crystal & symmetry & method & result \\
\hline
SrPbCl₄ & #141 & r2SCAN+rVV10 shifted to the HSE06 gap & static refractive index n(0) 1.91; high-frequency dielectric constant 3.65; refractive index n (λ = 589 nm) 1.96; double refraction at long wavelengths 0.003; optical birefringence at 589 nm 0.004; Abbe number V_d 27 \\
HfZr2Zn6 & P6/mmm & r²SCAN & imaginary part of the interband dielectric function at 3 eV 10; imaginary part of the interband dielectric function at 5 eV 13 \\